First-principles data

A Ga atom occupying a Pd lattice site (GaPd) in Nb<sub>2</sub>PdS<sub>4</sub>Se<sub>2</sub> (C2/m) (1 in 5) was studied in HSE06+D3(BJ), where its density of states within about 0.4 eV of the Fermi level equals 0.116 states/eV per atom.
Zn<sub>4</sub>Ni<sub>5</sub>Ir (P4/mmm) was studied in PBEsol, where its formation energy equals -0.20 eV/atom.